Computed values

We ran PBEsol ΔSCF on r²SCAN+rVV10 geometries on a surface Y atom (bonded to 5 O, and to S of the adsorbate; 1.4 Å below the adsorbate-free surface's top heavy atom; one of 3 alike) beside reacted EtSH (split into C2H5S (on Y) and H (on O)) on fluorinated (111) surface of cubic bixbyite Y2O3 with 3.1 bridging F atoms per nm² (surface concentration Γ = 0.52 nm⁻²) (remark: its lab check passed, but had no case like this; its calibration, in a metal, may not carry over; other products may be lower; less sure for a transition metal in a compound) and found that its binding energy E_b of the yttrium 3d5/2 level with respect to the vacuum level of the surface without adsorbates (calibrated to one measured line) is 161.16 eV.